Computed values

compound & space group & functional & remark & result \\
\hline
In₅AlP₄Sb₂ & P3m1 & PET-OMat-S (machine-learned potential) & - & average volume per atom 28.5 Å³ per atom \\
ScZn₃GaSe₆ & R3m & r2SCAN+D3(BJ) & without LO-TO splitting & highest optical phonon frequency at Γ 302 1/cm \\